Calculated properties

formula	symmetry	system	theory	remark	result
Hf2Si	I4/mcm, tetragonal	In dopant on a Si site (In_Si), 1 in 8	hybrid DFT (HSE06)	-	density of states within about 0.4 eV of the Fermi energy 0.351 states/eV per atom
Cs3GeF7	P4/mbm, tetragonal	neutral Cs vacancy (V_Cs) (6-fold site), 44-atom cell, from the pure elements	hybrid DFT (HSE06)	doubtful: it includes the strain energy of another functional's geometry	defect formation energy 6.50 eV
TlFeBr4	Pnna, orthorhombic	(001) slab, 5.1 Å film	hybrid DFT (HSE06)	not the ground state	conduction band minimum below the vacuum level 4.56 eV
ZrSSe	P6_3mc, hexagonal	Cl dopant on a S site (Cl_S), 1 in 8	HSE06+D3(BJ)	doubtful	total spin moment per cell 0.500 μ_B; largest on-site spin moment 0.085 μ_B
Mg3PdZn	-	(110)-oriented film, about 9 Å thick (on the ordered crystal's own axes), with In for the outermost Mg	DFT-PBEsol	-	computed band-gap energy 0.00 eV
MgTi2Rh3	P4/mmm	neutral Rh vacancy (next to 4 Mg, 6 Rh and 4 Ti), 24-atom cell, from the pure elements	r2SCAN+rVV10	doubtful: it includes the strain energy of another functional's geometry	defect formation energy 2.51 eV
ilmenite NiTiO3	R-3, rhombohedral	W dopant on a Ti site (W_Ti), 1 in 8	r2SCAN+rVV10	not the ground state; doubtful	total spin moment per cell 14 μ_B; largest on-site spin moment 1.647 μ_B
HfTa3N6	P2_1/m, monoclinic	S dopant on a N site (S_N) (site 6 of 6), 1 in 24	DFT (r2SCAN)	-	length of lattice vector a 8.572 Å; b lattice parameter 3.104 Å; unit-cell parameter c 8.856 Å; average distance from the dopant site to its 6 nearest neighbors 2.464 Å; ΔV/V (per-atom volumes) 2.681 %
Sr2CdPAs	Cmc21	-	DFT (r2SCAN)	-	average electron effective mass 0.16 m₀
Mo2SSe2Te	Cm, monoclinic	two-dimensional structure, 1 layer	DFT-PBEsol	doubtful	conduction band minimum below the vacuum level 4.00 eV
In2S3	Cm, monoclinic	two-dimensional structure, 2 layers	rVV10	doubtful	average electron effective mass 0.41 m₀
LiAlP2S6	-	Se dopant on a P site (Se_P) in a sheet, 1 in 8	MS0	doubtful	ionization energy 5.84 eV
MnGaAlO4	Cmcm	neutral Ga-on-Mn antisite, 28-atom cell	DFT (r2SCAN)	not the ground state; doubtful: the moment doesn't fit the electron count, so bands are partly filled on this k-mesh	total spin moment per cell 15 μ_B; largest on-site spin moment 4.411 μ_B
B2 ErZn	Pm-3m	-	PBEsol+U+SOC	-	density of states within about 0.2 eV of the Fermi energy 0.981 states/eV per atom; largest on-site spin moment 2.867 μ_B; maximum absolute local orbital moment 3.383 μ_B
WC-type NbN	P-6m2	Mo substituting for Nb, 1 in 18	vdW-DF2	-	density of states within about 0.4 eV of the Fermi energy 0.109 states/eV per atom
BaTiBi3	P6_3/mmc, hexagonal	Ca dopant on a Ba site (Ca_Ba), 1 in 6	r2SCAN+rVV10	doubtful: it includes the strain energy of another functional's geometry	energy of substitution 1.28 eV
Hf4Zr3C7	R-3m, rhombohedral	neutral C vacancy (V_C) (site 4 of 4), 42-atom cell, from the pure elements	SevenNet-0 (machine-learned potential)	-	defect formation energy 1.49 eV
Y2Ni3TiGe4	C222	-	DFT (r2SCAN)	-	length of lattice vector a 5.675 Å; b lattice parameter 5.680 Å; unit-cell parameter c 10.31 Å
YPd4Sb2	P4_2/mnm, tetragonal	(001) slab, 6.5 Å film	DFT-PBEsol	-	work function 4.38 eV
La2Ni3Au4	Fmmm, orthorhombic	-	MS-PBEl	-	density of states within about 0.4 eV of the Fermi energy 0.555 states/eV per atom
TiNb3C2As2	P3m1	-	optB88-vdW	-	computed band-gap energy 0.00 eV
ScAgZnAl	F-43m, cubic	-	rev-vdW-DF2	-	density of states within about 0.4 eV of the Fermi energy 0.326 states/eV per atom
PbCO2Cl	C2/m, monoclinic	P dopant on a C site (P_C), 1 in 8	hybrid DFT (HSE06)	-	length of lattice vector a 6.017 Å; b lattice parameter 6.024 Å; unit-cell parameter c 9.597 Å; ΔV/V (per-atom volumes) -0.087 %
Cd5HgS3Se3	Cm, monoclinic	neutral interstitial S (S_i), 36-atom cell, from the pure elements	r2SCAN+SOC	doubtful: it includes the strain energy of another functional's geometry	defect formation energy 1.10 eV
ZnAl	P4/nmm, tetragonal	-	DFT-PBEsol	-	V/N 15.2 Å³/atom
BeCN2	I-4m2, tetragonal	(100) slab, 14.8 Å film	HISS	-	computed minimum direct band gap 6.080 eV
PdAu4Ag3	I4/mmm, tetragonal	-	DFT-PBEsol	-	formation energy -0.08 eV per atom
TaPtNiCu	I-4m2, tetragonal	-	SevenNet-0 (machine-learned potential)	-	V/N 14.0 Å³/atom
Rh	-	substitutional Pb atom (Pb_Rh), 1 in 27	DFT (r2SCAN)	-	density of states within about 0.4 eV of the Fermi energy 1.407 states/eV per atom
YCuSe2	P3m1, trigonal	(11-20) slab, 6.1 Å film	DFT (r2SCAN)	-	surface energy per unit area 0.69 J m-2
AgCuO2	P2_1/c, monoclinic	(010) slab, 6.5 Å film	r2SCAN+D4+SOC	-	conduction band minimum below the vacuum level 5.14 eV
Nb2W5C2N5	P-6m2, hexagonal	Zr dopant on a W site (Zr_W) (site 1 of 3), 20% Zr	DFT (r2SCAN)	-	density of states within about 0.4 eV of the Fermi energy 0.277 states/eV per atom